Simulation summary

[DFT-PBE] alpha-quartz SiO2 in P3_221 (remark: doubtful: it includes the strain energy of another functional's geometry): total energy with respect to the Pna21 structure = 10.16 meV/atom
[PBE+D4] chalcopyrite MgSiN2 in I-42d: total energy with respect to the Pna21 structure = 26.92 meV/atom